Simulation summary

| formula | space group | theory | result |
|---|---|---|---|
| Ti4CAs2N | P-3m1 | DFT-PBEsol | density of states within about 0.2 eV of the Fermi level 0.505 states/eV per atom; shear modulus (Hill average) 89.19 GPa; Young's modulus (Hill average) 231.1 GPa; elastic constant C11 254.3 GPa; elastic constant C12 157.8 GPa; elastic constant C13 137.7 GPa |
| Sc<sub>2</sub>Ni<sub>2</sub>Si | #71 | DFT-r2SCAN | density of states within about 0.2 eV of the Fermi level 0.732 states/eV per atom |
| PbSi2Ge2 | Cm | DFT-r2SCAN | density of states within about 0.2 eV of the Fermi level 0.043 states/eV per atom |
| MoP<sub>2</sub> | #36 | DFT-PBEsol | density of states within about 0.2 eV of the Fermi level 0.166 states/eV per atom |
| LaZrZn<sub>6</sub> | #187 | AM05 | density of states within about 0.2 eV of the Fermi level 0.512 states/eV per atom |
| TaTiN | #129 | DFT (LDA) | density of states within about 0.2 eV of the Fermi level 0.901 states/eV per atom |
| CaCuZn | #74 | DFT-HSE06 | density of states within about 0.2 eV of the Fermi level 0.490 states/eV per atom |
| Ta<sub>2</sub>Ru<sub>2</sub>CN<sub>3</sub> | #25 | DFT-HSE06 | density of states within about 0.2 eV of the Fermi level 0.299 states/eV per atom |